DFT results

According to HSE, vanadium (V, which isn't a vacancy) on Si's site next to interstitial H in 4H-SiC [P63mc] (4H polytype, charge 0, spin 1, on the quasi-cubic site of Si, about Cs symmetry) has a N↑ − N↓ summed over all C atoms of 0.04 electrons, a N↑ − N↓ summed over all H atoms of 0.08 electrons, a N↑ − N↓ summed over all Si atoms of 0.10 electrons and a N↑ − N↓ summed over all V atoms of 1.78 electrons. At the LC-ωPBE-D3(BJ)/SMD//B3LYP-D4 level, the aqueous cleavage of the Ge-Ge bond of GeH(GeH3)(OH)-GeH3 (a cluster model of germanium) by water (helped by H3PO4) (3 further explicit waters, etchant at 1 mol/L, direct path with no adduct) (remark: this method missed its lab check; in ωB97M-V/SMD it lies below a neighboring minimum, so is no barrier from that side) shows a Gibbs free energy of the second transition state (H transfer) relative to the separated reactants at 25 °C of 148.8 kJ/mol. At the HISS level, a Cu-for-Ga substitution (CuGa) in CuAu-I ordered InGaAs₂ [P-4m2] (net spin 1 μB at charge -1 and 0 μB at charge -2) (remark: such values missed their lab check) shows a classical (Franck-Condon) emission energy for radiative electron capture at charge -1 of 0.31 eV, a vertical excitation energy from the defect level to the CBM, initial charge state -2 of 0.52 eV, a vertical PL energy, valence band hole captured by the defect at q = -2 of 0.42 eV and an optical ionization energy (vertical) for hole detrapping from charge -1 of 0.63 eV. According to LAK on r2SCAN geometries, an O atom (bonded to 2 In and 2 Zn; 3.67 Å from the defect) at interstitial H (charge +1; as a hydroxyl; nearest metals Zn at 2.4 Å, Zn at 2.4 Å, Zn at 2.5 Å, In at 2.7 Å and Zn at 2.8 Å) in amorphous In-Ga-Zn-O (In:Ga:Zn = 1:1:2) (remark: such values missed their lab check; a learned potential made the glass; includes a lasting rearrangement of the glass) has a C_Q(¹⁷O) of -2.99 MHz. At the PBE0-D3(BJ)/SMD//B3LYP-D4 level, aqueous-phase Si–N bond scission by F⁻/NH₄⁺ in the SiN_x model cluster Si(NHSiH₃)(NH₂)₂-NHSiH₃ (3 further explicit waters, etchant at 1 mol/L, its parts already together, associative path) (remark: this method missed its lab check) shows a ΔG of the product complex vs. separated reactants (25 °C) of -37.0 kJ/mol. According to HSE, a Ca-for-Ga substitution (CaGa) in wurtzite GaN (charge 0, spin 1/2, about Cs symmetry, nucleus: Ca with 4 N at 2.20 to 2.26 Å, part of the defect, 2.26 Å from the atom with the most spin) (remark: the isotropic part lacks core polarization) has an A_iso(⁴³Ca) of -12.1 MHz and an anisotropic ⁴³Ca hyperfine constant b (A∥ = a + 2b) of -6.92 MHz. According to r²SCAN, an O atom (bonded to 1 In and 2 Ga at 1.89 to 2.12 Å) in In-Ga-O in the amorphous phase (In:Ga at. ratio 2:1) (defect-free, quenched sample 6) (remark: such values missed their lab check; a learned potential made the glass) has a C_Q(¹⁷O) of 4.72 MHz and a quadrupolar asymmetry of 0.22. According to r2SCAN+rVV10 with HSE06 band edges, a Ru-for-Cd substitution (RuCd) in Mg₃CdTe₄ [P-43m] (an ordered alloy) has a ZPL energy for hole capture by the -1 charge state of 1.84 eV, a dFC (hole capture, initial charge state -1) of 0.16 eV and an emission FWHM at 300 K for hole capture in charge state -1 of 0.21 eV. At the r2SCAN on HSE06 geometries level, a Ca–vacancy defect pair (CaZr–VO) in monoclinic ZrO₂ [P2₁/c] (charge +1, spin 1/2, on the O site with 3 Zr at a mean 2.09 Å, about C1 symmetry, nucleus: Zr with 7 O at 2.05 to 2.25 Å, 2.25 Å from the atom with the most spin) (remark: this charge is never the stable one) shows a CQ(⁹¹Zr) of -29.6 MHz and a Voronoi spin population of the atom of -0.014 electrons. According to rev-vdW-DF2, SiH3CH3 adsorbed on Si-terminated IrSi(011) (axes b < a < c) precovered with 4.4 PF3 per nm² (1.57 nm² cell) (remark: this method missed its lab check on clean surfaces; it may split as it lands) has a ΔE_ads relative to the clean surface (positive = weaker adsorption) of 0.12 eV. According to RPBE on r2SCAN geometries, vacancy-assisted Sn migration in Mo₃Al [Pm-3n] (on Mo's site, paired with a vacancy of Mo) (remark: the same calculation in r2SCAN missed its lab check; an upper bound) has a Q at fixed vacancy concentration of 2.28 eV. According to r²SCAN, the recoil ejection of SiF3 from the surface of H-terminated Si(100)-(2×1) (one H per dimer atom) after addition of 5.1 HF per nm² (kick along the outward normal to the group SiF3 as a whole, which has 1 Si-Si bond to the surface and whose Si lies 1.48 Å below the highest atom, 1.18 nm² cell at 0 K) (remark: on a coarse k-mesh that may miss the band edges) has a calculated band gap Eg of the slab prior to recoil of 1.88 eV.